Computed values

r2SCAN predicts that Mo₂Ta₃Nb₄ (P3̄m1) (at 8 GPa) has a change in cell volume of -3.606 %.

HSE06 gives TaYN₂O (P4mm) (at 10 GPa) a change in cell volume of -10.11 %.